Calculated properties

Ca2Co3Zn in R-3m, constrained to the Ca2Rh3Zn lattice by PBEsol => density of states within about 0.2 eV of the Fermi energy 0.934 states/eV per atom, spin polarization near EF -62.75 %, maximum site-projected spin moment 1.295 μ_B
La2Pd6In in P-3m1 by SOGGA (remark: doubtful) => density of states within about 0.2 eV of the Fermi energy 0.323 states/eV per atom
Hf2N in P4_2/mnm by r2SCAN => density of states within about 0.2 eV of the Fermi energy 0.393 states/eV per atom
HfNb4 in C2/m by r2SCAN => density of states within about 0.2 eV of the Fermi energy 1.328 states/eV per atom, Hill shear modulus 28.71 GPa, Hill Young's modulus EH 81.17 GPa, Poisson's ratio (Voigt–Reuss–Hill average) 0.414, isotropic aggregate VP 4.475 km s⁻¹, vt (polycrystal) 1.718 km s⁻¹
Ta2IrCo3Ni2 in Cmmm by r2SCAN => density of states within about 0.2 eV of the Fermi energy 0.287 states/eV per atom, spin polarization near EF -78.65 %, Hill shear modulus 140.2 GPa, Hill Young's modulus EH 356.3 GPa, maximum site-projected spin moment 0.849 μ_B, Poisson's ratio (Voigt–Reuss–Hill average) 0.271
HfPdBi in P-62m by r2SCAN => density of states within about 0.2 eV of the Fermi energy 0.736 states/eV per atom
Y2Ga2Si2N in I4/mmm by r2SCAN => density of states within about 0.2 eV of the Fermi energy 0.346 states/eV per atom
inverse perovskite Sc3InN, P = 6 GPa by WC => density of states within about 0.2 eV of the Fermi energy 0.435 states/eV per atom
Sc2ZrNiCu2Al3 in Amm2, +2.25% isotropic strain within the (100) plane by r2SCAN => density of states within about 0.2 eV of the Fermi energy 0.463 states/eV per atom, average in-plane stress (tensile positive) 1.874 GPa
NbW4V5 in P4/mmm by PBEsol (remark: doubtful) => density of states within about 0.2 eV of the Fermi energy 0.977 states/eV per atom
Ta2Pd3Au4 in C2/m by PBEsol => density of states within about 0.2 eV of the Fermi energy 0.417 states/eV per atom
LaMnTiGe2 in I-4m2 by LDA => density of states within about 0.2 eV of the Fermi energy 0.548 states/eV per atom, spin polarization near EF -44.38 %, Hill shear modulus 50.32 GPa, Hill Young's modulus EH 130.9 GPa, second-order elastic constant C11 142.2 GPa, second-order elastic constant C12 94.33 GPa